Task: estimate the harmonic transition-state theory on r²SCAN+rVV10//rev-vdW-DF2 result for CH₃CH₂I* dissociation to CH₂CH₂I* + H* at the (110) surface of molybdenum (remark: the same calculation in rev-vdW-DF2 missed its lab check on barriers; the path may rise further; only an estimate, as no saddle converged; further bonds break past the saddle).
Answer: log10 of the forward rate constant in s⁻¹ (200 °C) 10.5, log10 of the forward rate constant in s⁻¹ (300 °C) 10.7, log10 of the forward rate constant in s⁻¹ (400 °C) 11.0 and log10 of the reaction probability per collision from the gas (300 °C) 0.0

Q: What does harmonic transition-state theory on RPBE//rev-vdW-DF2 give for the loss of one H atom from surface-bound Ta(CH₃CH(CH₂)CH₃)Cl₄ yielding Ta(CH₃C(CH₂)CH₃)Cl₄ and H adsorbates on aluminum-terminated Al₃Ta(110) (remark: the barrier may be too low, as DFT didn't follow the whole path)?
A: The log10 of the forward rate constant in s⁻¹ (200 °C) is 2.7, the log10 of the forward rate constant in s⁻¹ (300 °C) is 4.5, the log10 of the forward rate constant in s⁻¹ (400 °C) is 5.7 and the log10 of the backward rate constant in s⁻¹ (300 °C, per site at unit coverages) is 7.8.